non-crystalline InGaZnO₄, Ga atom (neighbours O at 1.84, 1.84 and 1.87 Å; nearest metal Zn at 2.85 Å; 1.67 Å from the defect) with the most spin in its sphere at an O vacancy (charge +1; the missing O was bonded to 1 In, 1 Ga and 1 Zn; nearest metals Ga at 1.7 Å, Zn at 2.1 Å, In at 2.2 Å, Zn at 2.8 Å and Zn at 3.0 Å) by HSE06 on r²SCAN geometries (remark: not checked against measurements; a learned potential made the glass; this method's Ga and In couplings were 30 to 70% too small in two measured radicals; the isotropic part lacks core polarization; this form is never the stable one in HSE06) => ⁶⁹Ga isotropic HFC constant 1646 MHz, principal ⁶⁹Ga hyperfine coupling constant of smallest magnitude 1577 MHz, ⁶⁹Ga hyperfine principal value (intermediate in magnitude) 1578 MHz, principal ⁶⁹Ga hyperfine coupling constant of largest magnitude 1784 MHz